DFT results

At the r2SCAN+rVV10 level, monoclinic TlAgBiCl6 [C2, No. 5] shows a net spin moment of 0.00 μB per atom.
At the r2SCAN level, rhombohedral Cs2Pa3UO12 [R-3m, No. 166] shows a uranium 6d occupation number per atom of 1.7, a centre of gravity of the occupied U 6d states with respect to the Fermi energy of -2.96 eV, a uranium 5f occupation number per atom of 2.4, a centre of gravity of the occupied U 5f states with respect to the Fermi energy of -1.73 eV, an oxygen 2p occupation number per atom of 4.6 and a centre of gravity of the occupied O 2p states with respect to the Fermi energy of -1.77 eV.
At the r2SCAN+U level, cubic Ba4Cu6F19 [I23, No. 197] shows a barium 5p occupation number per atom of 6.0, a centre of gravity of the occupied Ba 5p states with respect to the Fermi energy of -12.39 eV, a copper 3d occupation number per atom of 9.2, a centre of gravity of the occupied Cu 3d states with respect to the Fermi energy of -4.67 eV, a fluorine 2p occupation number per atom of 5.7 and a centre of gravity of the occupied F 2p states with respect to the Fermi energy of -5.48 eV.
According to r2SCAN, monoclinic SrCaMgSi2O7 [P2_1, No. 4] has a K/μ of 2.09, a speed of sound (longitudinal) of 6.77 km s⁻¹, a transverse sound velocity of 3.66 km s⁻¹, a vm of 4.08 km s⁻¹, a θD of 513 K and an amorphous limit of the lattice thermal conductivity of 1.4 W/mK.
According to r2SCAN, tetragonal BaPdIn3 [I4mm, No. 107] has a calculated band gap of 0.00 eV.
At the r2SCAN+rVV10 level, triclinic C8H8Ag2CoN6O11 [P-1, No. 2] shows an electron m* (∥ a) of 36 m_e.
At the r2SCAN level, HfZr3Ni2 [Fmm2] shows an EFG tensor eigenvalue Vzz for Hf of -14.4 ×10²¹ V/m², a ηQ(Hf) of 0.23, a Hf quadrupolar coupling magnitude of 1176 MHz, a highest Hf NQR frequency of 251 MHz, an EFG tensor eigenvalue Vzz for Ni of -1.33 ×10²¹ V/m² and a ηQ(Ni) of 0.89.
At the r2SCAN level, hexagonal CaYGa [P6_3/mmc, No. 194] shows a distance between the nearest yttrium and gallium atoms of 2.99 Å and a Ca–Ca nearest-neighbor distance of 3.37 Å.
At the r2SCAN level, La2CoAu [R-3m] shows a gold 5d occupation number per atom of 9.6 and a centre of gravity of the occupied Au 5d states with respect to the Fermi energy of -4.86 eV.
According to r2SCAN, trigonal PbTiTeO6 [P-31c, No. 163] has a distance between the nearest tellurium and oxygen atoms of 1.93 Å, a distance between the nearest titanium and oxygen atoms of 1.97 Å and a distance between the nearest lead and oxygen atoms of 2.57 Å.
At the r2SCAN+rVV10 level, monoclinic In2HfI2Br4 [C2/m, No. 12] shows a cell volume per atom of 34.0 Å³ per atom.
According to HSE06, trigonal LiCrSnCl6 [P-31c, No. 163] has a calculated Eg^dir of 2.37 eV and a calculated band gap with SOC of 2.34 eV.
According to r2SCAN+rVV10, monoclinic BaPb5Br12 [C2/m, No. 12] has a distance between the nearest lead and bromine atoms of 3.03 Å and a distance between the nearest barium and bromine atoms of 3.20 Å.
According to r2SCAN, tetragonal Zr2FeNiIr2Al2 [P-4m2, No. 115] has a mean sphere-integrated spin moment per Fe atom of 1.68 μ_B.
At the r2SCAN level, YAu3 [P63/mmc] shows an Im ε_inter at ħω = 0.5 eV of 62, an Im ε_inter at ħω = 0.75 eV of 75, an Im ε_inter at ħω = 1 eV of 41, an Im ε_inter at ħω = 1.25 eV of 30, an Im ε_inter at ħω = 1.5 eV of 18 and an Im ε_inter at ħω = 2 eV of 8.9.
At the r2SCAN+rVV10 level, monoclinic Y4GaTe2S [P2/m, No. 10] shows a density of electronic states at εF of 0.39 per eV per atom.
According to r2SCAN+U, Na9Co2O7 [Pca21] has an electron effective mass m* of 39.00 m_e.
According to r2SCAN, trigonal Rh2AgB [P-3m1, No. 164] has an Im ε_inter at ħω = 0.5 eV of 51, an Im ε_inter at ħω = 0.75 eV of 34, an Im ε_inter at ħω = 1 eV of 25, an Im ε_inter at ħω = 1.25 eV of 20, an Im ε_inter at ħω = 1.5 eV of 17 and an Im ε_inter at ħω = 2 eV of 12.
At the r2SCAN+rVV10 level, monoclinic La4Sb2PSe [P2/m, No. 10] shows an Im ε_inter at ħω = 0.5 eV of 1.2, an Im ε_inter at ħω = 0.75 eV of 0.48, an Im ε_inter at ħω = 1 eV of 0.73, an Im ε_inter at ħω = 1.25 eV of 2.4, an Im ε_inter at ħω = 1.5 eV of 5.4 and an Im ε_inter at ħω = 2 eV of 7.2.
According to r2SCAN, Th7Pt3 [P63mc] has a distance between the nearest thorium and platinum atoms of 2.95 Å.
At the r2SCAN level, tetragonal Ca3Pt2Ag [P4/mmm, No. 123] shows a mean Bader basin volume V_Bader of Ca of 13.3 Å3, a mean Bader basin volume V_Bader of Pt of 30.8 Å3 and a mean Bader basin volume V_Bader of Ag of 31.6 Å3.
According to r2SCAN, orthorhombic Y2NiGa3 [Pmm2, No. 25] has a density of electronic states at εF of 0.50 per eV per atom.
According to r2SCAN, tetragonal Hf5MnSn2 [I4/mcm, No. 140] has a tin 5p occupation number per atom of 3.1 and a centre of gravity of the occupied Sn 5p states with respect to the Fermi energy of -2.98 eV.
At the r2SCAN level, rhombohedral Sc2MgO [R-3m, No. 166] shows a 450 nm reflectance of 52 %, a 550 nm reflectance of 51 %, a 633 nm reflectance of 52 % and a 650 nm reflectance of 52 %.